DFT results

Compound  Symmetry  Case  Theory  Remark  Result
CaAgRhF6  P4_2nm, #102  -  r2SCAN meta-GGA  signs depend on the cell's orientation  electronic contribution to the electro-optic coefficient r13 5.66 pm/V; electronic contribution to the electro-optic coefficient r51 5.64 pm/V; electronic contribution to the electro-optic coefficient r33 -0.85 pm/V
Sr3AlSb3  Cmce, #64  -  r²SCAN with spin–orbit coupling  The undoped crystal's own electrons and holes change the coefficient by 10 μV/K or more up to 10¹⁹ per cm³ at 900 K, and the second set's often at heavier doping and lower temperature too. Those values hang on the gap, and on giving electrons and holes the same relaxation time. r2SCAN usually makes a gap too narrow. HSE06 gives these bands a gap of 0.83 eV  300 K conductivity-to-relaxation-time ratio (undoped) 3.4e-06 ×10¹⁸ per Ω m s; 600 K conductivity-to-relaxation-time ratio (undoped) 0.0059 ×10¹⁸ per Ω m s; 900 K conductivity-to-relaxation-time ratio (undoped) 0.092 ×10¹⁸ per Ω m s
Zn2SiO4 phase III  -  conduction electrons  HSE06 with spin–orbit coupling  -  Seebeck coefficient at 600 K and a carrier concentration of 1e+18 cm⁻³ -461 μV K⁻¹; Seebeck coefficient at 600 K and a carrier concentration of 1e+19 cm⁻³ -267 μV K⁻¹; Seebeck coefficient at 600 K and a carrier concentration of 1e+20 cm⁻³ -102 μV K⁻¹
Sr3Se2S  P-3m1, #164  conduction electrons  HSE06 with spin–orbit coupling  -  maximum S²σ/τ at 300 K 10 ×10¹⁰ W/(m K² s); maximum S²σ/τ at 600 K 29 ×10¹⁰ W/(m K² s); maximum S²σ/τ at 900 K 52 ×10¹⁰ W/(m K² s)
ZnAs  P-1, #2  -  r2SCAN meta-GGA  -  rms displacement u_rms of Zn along [100] at T = 298 K 0.120 Å; rms displacement of Zn along the b axis at 298 K 0.116 Å; r.m.s. amplitude of thermal vibration of Zn along the c-axis at T = 298 K 0.158 Å; rms displacement u_rms of As along [100] at T = 298 K 0.112 Å; rms displacement of As along the b axis at 298 K 0.107 Å; r.m.s. amplitude of thermal vibration of As along the c-axis at T = 298 K 0.111 Å
Ir6Sn5B2  P-62m, #189  -  r2SCAN meta-GGA  -  phonon free energy at 50 K 35 meV/atom; phonon free energy at 100 K 31 meV/atom; phonon free energy at 200 K 11 meV/atom; phonon free energy at 298 K -19 meV/atom; phonon free energy at 600 K -153 meV/atom; phonon free energy at 1000 K -389 meV/atom
AgZn2GaS4  I-42m  -  r2SCAN meta-GGA  signs depend on the cell's orientation  piezoelectric charge coefficient d14 -4.3 pC/N; piezoelectric charge coefficient d36 -2.2 pC/N
Cu2MgGeSe4  I-42m, #121  -  HSE06 with spin–orbit coupling  -  intrinsic carrier concentration ni at T = 600 K 2.9e+14 per cm³; intrinsic carrier concentration ni at T = 900 K 2.8e+16 per cm³